Simulation summary

| crystal | symmetry | case | functional | result |
|---|---|---|---|---|
| hexagonal Cu6Ir3Pt | P-6m2 | at 2 GPa | DFT-LDA | density of states within about 0.2 eV of the Fermi level 0.880 states/eV per atom |
| VMoSSe3 | P3m1 | - | rVV10 | largest spin moment on one atom 0.923 μB |
| hexagonal Ga2SSe | P63mc | +1.5% biaxial strain in the (0001) plane | revPBE+D3 | volume 24.1 Å³ per atom |
| monoclinic LaO8Ta2Y | C2 | -1.6% biaxial strain in the (100) plane | SevenNet-l3i5 (machine-learned potential) | volume 13.1 Å³ per atom |
| orthorhombic Ge2Ir3PtSi2 | Amm2 | - | r²SCAN+rVV10 | density of states within about 0.2 eV of the Fermi level 0.479 states/eV per atom |
| Heusler Co2MnGa | Fm-3m | +3% uniaxial strain along [110] | DFT (PBEsol) | volume 11.3 Å³ per atom |
| half-Heusler BiCoZr | - | +1.5% uniaxial strain along [110], other dimensions held | DFT (r2SCAN) | calculated smallest direct gap 1.828 eV |
| CsCl-type AgLi | - | - | rSCAN | density of states within about 0.2 eV of the Fermi level 0.278 states/eV per atom; mean Fermi velocity 10.72 10⁵ m/s |
| hexagonal MoSeTe | P-6m2 | -4.5% biaxial strain in the (0001) plane | rVV10 | energy relative to the unstrained cell 54.22 meV/atom; mean in-plane stress, positive in tension -8.757 GPa |
| SnSiO4 | Cc | -1.5% uniaxial strain along [100] | DFT (r2SCAN) | electron effective mass 0.75 electron masses |
| trigonal AlAs5Ga5P | P3m1 | - | DFT (PBE) | lattice constant a 4.021 Å; lattice constant c 19.88 Å; density 4.660 g/cm³; mean distance to the nearest neighbour 2.458 Å; shortest distance from As to its first shell of neighbours 2.467 Å; longest distance from As to its first shell of neighbours 2.499 Å |
| monoclinic ruthenium(III) oxide | C2/c | - | DFT (PBE) | formation energy -0.74 eV per atom |